DFT results

Compound  Space group  Case  Method  Remark  Result
SiO₂ on the (001) surface of Si₀.₇₅Ge₀.₂₅ constrained in plane to the silicon lattice  -  Ge atom (bonded to 3 Si at 2.42 to 2.59 Å and 1 Ge at 2.43 Å; 3.6 Å from the defect's centre; 6.5 Å into the Si0.75Ge0.25 from the other interface) at a Si vacancy (charge -1; spin moment 1 μB; 8.9 Å into the Si0.75Ge0.25 from the interface) in a stack  PBEsol ΔSCF on HSE06 geometries  atoms' shifts narrowly missed their lab check; one small model of the interface; the alloy is an ordered stand-in; the mean of any spin-split line  core-level Ge 2p binding-energy shift (relative to the mean line inside the Si0.75Ge0.25 without the defect) -0.45 eV
SiO₂/Ge(001) interface  -  Ge atom (bonded to 1 P at 2.40 Å and 3 Ge at 2.45 to 2.48 Å; bonded to the added P; 2.0 Å into the Ge from the interface) at a Ge dangling bond (backed by two Ge and one O) with P in place of the Ge (charge 0; 0.6 Å into the Ge from the interface) in a stack  PBEsol ΔSCF on HSE06 geometries  atoms' shifts narrowly missed their lab check; one small model of the interface  core-level Ge 2p binding-energy shift (relative to the same atom without the defect) 0.08 eV; initial-state part of the Ge 2p shift (relative to the same atom without the defect) 0.08 eV; final-state (screening) part of the Ge 2p shift (relative to the same atom without the defect) 0.00 eV
beta-Ga₂O₃  -  pair made of a Ge-for-Ga substitution and a F-for-O substitution, charge 0, on the O site with 3 Ga at 1.84 to 1.94 Å and the Ga site with 4 O at 1.84 to 1.87 Å, atom: Ge with 3 O at 1.84 to 1.91 Å and 1 Ga at 2.60 Å, part of the defect  HSE06 ΔSCF on r2SCAN geometries  such values missed their lab check  core-level Ge 2p binding-energy shift (relative to Ge on Ga's site at charge +1) -1.90 eV
fully strained Si₀.₅Ge₀.₅ on Si(001)  -  Ge atom (bonded to 3 Si at 2.41 to 2.46 Å; 3.5 Å from the defect's centre; 0.5 Å into the Si0.5Ge0.5 from the interface) at a Si vacancy (charge -2; 2.0 Å into the Si from the interface) in a stack  PBEsol ΔSCF on HSE06 geometries  atoms' shifts narrowly missed their lab check; one small model of the interface  core-level Ge 2p binding-energy shift (relative to the same atom without the defect) -0.93 eV; initial-state part of the Ge 2p shift (relative to the same atom without the defect) -0.83 eV; final-state (screening) part of the Ge 2p shift (relative to the same atom without the defect) -0.10 eV
diamond-cubic Ge  Fd-3m  In on Ge's site next to interstitial Li, at the measured lattice, charge 0, atom: Ge with 3 Ge at 2.43 to 2.46 Å, 1 In at 2.60 Å and 1 Li at 2.85 Å, 2.6 Å from the defect  HSE06 ΔSCF on r2SCAN geometries  such values missed their lab check; one k-point can split like atoms by about 0.3 eV  core-level Ge 2p binding-energy shift (relative to the perfect crystal) -0.31 eV
zinc-blende Si₀.₅Ge₀.₅  -  Ir-for-Si substitution, an ordered alloy, charge -1, atom: Ge with 3 Si at 2.37 Å and 1 Ir at 2.38 Å, 2.4 Å from the defect  r2SCAN ΔSCF  such values missed their lab check; metastable, as the same atoms form a lower defect; the ground state's spin is unsure; one k-point can split like atoms by about 0.3 eV  core-level Ge 2p binding-energy shift (relative to the perfect crystal) -0.94 eV; initial-state part of the Ge 2p shift (relative to the perfect crystal) -0.84 eV; final-state (screening) part of the Ge 2p shift (relative to the perfect crystal) -0.10 eV